DFT results

(010) K1 Na2 P1 surface (Pmmn), 6.4 Å thick layer; PBEsol+D3(BJ)-ATM; CBM depth below vacuum: 2.17 eV
(100) Ca1 K2 S4 Sn2 surface (C2/m), 13.0 Å thick layer; r2SCAN; CBM depth below vacuum: 2.81 eV